Simulation summary

We ran r2SCAN on Li1 Mg4 Sb3 (R3̄m) and found that its heat of formation is -0.54 eV/atom.
We ran r2SCAN on Ag1 Cs2 Rb1 Te2 (Cmcm) and found that its crystallographic density Dx is 4.34 g cm⁻³, its decomposition energy (negative if stable) is 50 meV atom⁻¹ and its E_coh is 2.55 eV/atom.
When Cu7 Sb1 (I4/mmm) is calculated with r2SCAN, the computed energy band gap is 0.00 eV.
When cementite-type Cr₃C is calculated with r2SCAN, the crystallographic density Dx is 7.16 g cm⁻³, the decomposition energy (negative if stable) is 113 meV atom⁻¹, the E_coh is 4.41 eV/atom and the D(EF) is 0.60 per eV per atom.
When Be2 K2 O3 (P1̄) is calculated with r2SCAN, the volume per atom is 15.9 Å3/atom.
When Cs1 Cu4 S2 Se1 (P4/mmm) is calculated with r2SCAN, the total magnetic moment per atom is 0.00 μ_B/atom.
We ran r2SCAN on B2 C2 O7 (R32) and found that its crystallographic density Dx is 2.41 g cm⁻³ and its E_coh is 6.13 eV/atom.
When rubidium hexafluoroplatinate(IV) (P3̄m1) is calculated with r2SCAN (remark: without LO-TO splitting), the highest optical phonon frequency at Γ is 586 cm-1.
We ran HSE06 on silicon disulfide (P2₁/c) and found that its computed energy band gap is 3.95 eV.
When Li4Ti11B6O12 (C2/m) is calculated with r2SCAN, the heat of formation is -2.35 eV/atom.
We ran r2SCAN on Ni2AlO4 (Cmmm) and found that its total magnetic moment per atom is 0.00 μ_B/atom.
When β-lithium thiophosphate is calculated with r2SCAN, the computed energy band gap is 2.95 eV.